First-principles data

Formula, Symmetry, System, Functional, Remark, Result
hexagonal Al3Y, P63/mmc, antisite Y on the Al sublattice (Y_Al), RPBE + dilute-defect thermodynamics, not checked against measurements, effective formation energy at low temperature (stoichiometric crystal) 2.64 eV
"SiH3SiH2* → SiH3* + SiH2* step on Si-terminated RhSi(011), MnP prototype, with b < a < c", -, -, rev-vdW-DF2, this method missed its lab check; an adsorbate has partly split; the saddle has no imaginary mode on a rigid slab; the saddle is mainly another motion than the bond's breaking, activation barrier from the adsorbed reactant 0.46 eV
one Cl atom on free-standing graphene with a single C vacancy, -, where it lands, r2SCAN+rVV10, -, harmonic wavenumber of the guest with the sheet held still (highest mode) 407 cm-1; harmonic wavenumber of the guest with the sheet held still (2nd highest mode) 180 cm-1; harmonic wavenumber of the guest with the sheet held still (3rd highest mode) 152 cm-1
"Ga0.75Sc0.25N with 8.33% cation-site In doping in the layered-hexagonal (h-BN-type) phase, layers held planar", -, "fully relaxed, single Ga32Sc12In4N48 SQS", DFT-r2SCAN, not checked against measurements, energy relative to the wurtzite phase 270.0 meV per formula unit
prereaction complex for the ligand exchange NbF5(g) + Al(C2H5)3(g) → Nb(C2H5)F4(g) + Al(C2H5)2F(g), -, S = 0, ωB97M-V//ωB97X-D3(BJ), not checked against measurements, enthalpy at 298 K relative to the separated reactants -41.8 kJ/mol
amorphous In-Ga-Zn-O (In:Ga:Zn = 2:1:1), -, "O atom (bonded to 1 In, 1 Ga and 1 Zn; 3.82 Å from the defect) at interstitial H (charge -1; as a hydroxyl; nearest metals In at 2.6 Å, Zn at 2.6 Å, In at 2.6 Å, In at 2.6 Å and Zn at 2.7 Å)", DFT-r2SCAN, "such values missed their lab check; a learned potential made the glass; it may ionize in a larger cell; metals trap two of the electrons, and in HSE06 such forms are almost never as stable as charge +1", quadrupole coupling C_Q of ¹⁷O 5.57 MHz; field-gradient asymmetry η 0.23
2H-aluminum nitride, -, "substitutional Si on the N site (Si_N), direction-averaged, q = -1, n_def = 1e20 cm⁻³, carrier-phonon scattering not included", r2SCAN + T-matrix and Boltzmann transport, this method missed its lab check on dopants that give free carriers; the defect's scattering is probably a little low; the change in the bonds probably reaches beyond the atoms calculated, reduction of the lattice thermal conductivity at 300 K 58 %; added thermal resistivity at 300 K 4.0 m K/kW
cubic diamond (carbon), -, "Co at a substitutional site (Co_C), charge state +1, free-carrier scattering neglected, defect concentration 1 × 10²⁰ cm⁻³", PBEsol (partly with r2SCAN force constants) + T-matrix and Boltzmann transport, "the same calculation in r2SCAN missed its lab check on dopants that give free carriers; from a small supercell, whose images affect the defect strongly", reduction of the lattice thermal conductivity at 300 K 73 %; added thermal resistivity at 300 K 1.2 m K/kW
pre-reaction complex of the gas-phase silylation YCl3 + SiH4 → Y(SiH3)Cl2 + HCl, -, S = 0, ωB97X-D3(BJ), -, entropy at 298 K and 1 bar relative to the separated reactants -119.5 J/(mol K); total Hirshfeld charge on the first reactant's atoms -0.22 e
H at an interstitial site in amorphous In-Zn oxide (In:Zn = 1:1 at. ratio), -, 162-atom model no. 3, DFT-HSE06, "a learned potential made the glass; the activation energy is too high, to judge by measurements", long-range migration barrier from the deepest site (charge +1) 1.16 eV
CH3OH* → CH3* + OH* on Rh(111) precovered with 6.0 Cl atoms/nm², -, A = 1.01 nm², rev-vdW-DF2, this method missed its lab check on clean surfaces' barriers, "activation barrier from the adsorbed reactant 1.84 eV; reverse activation barrier from the separately adsorbed products 1.53 eV; energy of the transition state relative to the gas-phase reactant 1.09 eV; energy of the transition state less that on the clean surface, both relative to the gas -0.09 eV"
bare Ru(0001), -, "reaction HfCp(NMe2)3 → Hf(C5H5)(NMe2)2* + NMe2* (HfCp(NMe2)3 = (cyclopentadienyl)tris(dimethylamido)hafnium) at a full inhibitor layer of C6H6 (bound by C6H6 → C6H6*; 2.5 per nm²), 1.57 nm² cell, gas at 10 Pa", transition-state theory on r2SCAN+rVV10, "not checked against measurements; includes a rearrangement of the surface; the inhibitors move aside, over an unknown barrier; the product can fall back, so it assumes a further step that takes 1 s; with estimated vibrations", "log10 of the net rate per site in s⁻¹, ignoring competing reactions (150 °C) -38.5; log10 of the net rate per site in s⁻¹, ignoring competing reactions (250 °C) -35.1; log10 of the net rate per site in s⁻¹, ignoring competing reactions (350 °C) -32.7"
gas-phase reaction RhCp(CO)(py) → RhCp(py) + CO, -, py: pyridine, a collision-limit estimate on ωB97M(2)//PBE0-D3(BJ), not checked against measurements, log10 of an upper bound on the high-pressure rate constant in s⁻¹ (200 °C) 4.4; log10 of an upper bound on the high-pressure rate constant in s⁻¹ (300 °C) 6.7; log10 of an upper bound on the high-pressure rate constant in s⁻¹ (400 °C) 8.3
gaseous MgCpI, -, -, PBE0-D3(BJ), -, Mg-C distance (centre to ligand) 2.293 Å; Mg-I distance (centre to ligand) 2.549 Å; intrinsic atomic orbital charge on the central Mg 1.60 e; Bader charge on the central Mg 1.65 e
orthorhombic Ag3Sb, Pmmn, "r2SCAN-relaxed structure, a < c < b", r2SCAN with spin–orbit coupling, -, "product ρλ of resistivity and mean free path (constant mean free path, along a) 25.5 ×10⁻¹⁶ Ω m²; product ρλ of resistivity and mean free path (constant mean free path, along b) 34.6 ×10⁻¹⁶ Ω m²; product ρλ of resistivity and mean free path (constant mean free path, along c) 38.8 ×10⁻¹⁶ Ω m²; product ρλ of resistivity and mean free path (constant mean free path, from the conductivity's mean over directions) 31.9 ×10⁻¹⁶ Ω m²"
reaction Si3H8* → SiH3SiH2* + SiH3* on Si-terminated C54-TiSi2(111) precovered with 10.3 Cl per nm², -, A = 1.36 nm², rev-vdW-DF2, "the layer has a lower arrangement that the search missed; the saddle has no imaginary mode on a rigid slab; the surface itself rearranges; counts from the reactant's rearranged layer; the top may be too high, as its layer is in a higher form than the reactant's; may include a further rebuilding of the surface", Si-Si distance in the transition state (breaking bond) 2.80 Å; net Bader charge on the adsorbate in the transition state 0.29 e; zero-point correction to the forward barrier 0.03 eV